C6H14F2N2O10Sn2 (space group P-1), at 2 GPa
functional: rVV10
remark: doubtful
hole mass (harmonic mean over directions): 2.696 m_e

AgIr (space group Pm-3m)
functional: r²SCAN
volume: 16 Å³/atom

HfTiVTe6 (space group P3m1), +1.6% biaxial strain in the (0001) plane
functional: LDA
density of states within about 0.2 eV of the Fermi level: 0.610 states/eV per atom
spin polarisation near the Fermi level: 40.81 %
largest spin moment on one atom: 1.317 μB

AgCuY2Se4 (space group C2/m), C2/m ordering, 100% unlike pairs
functional: r²SCAN
formation energy: -1.4 eV/atom